Simulation summary

Calculations on SiH$_2$I$_2$ adsorbed on the Ni/Si-terminated (111) surface of NiSi precovered with Ni at 7.8 nm⁻² (1.16 nm² cell) with rev-vdW-DF2 (remark: the surface itself rearranges; an adsorbate has partly split; an adsorbed state may be short-lived; it may split as it lands) yield a minimum bond length from adsorbed-species iodine to surface nickel of 2.52 angstrom, a minimum bond length from adsorbed-species silicon to surface nickel of 2.29 angstrom, a longest I–Si bond in the adsorbed species of 3.08 angstrom and a longest Si–H bond in the adsorbed species of 1.50 angstrom.